Calculated properties

## tetragonal PdNi4AlP [P4/mmm, no. 123]
SevenNet-0 (machine-learned potential) results
B0: 182 GPa

## hexagonal BaCdPH [P63mc, no. 186]
PET-OMat-S+D3(BJ) (machine-learned potential) results
B0: 47 GPa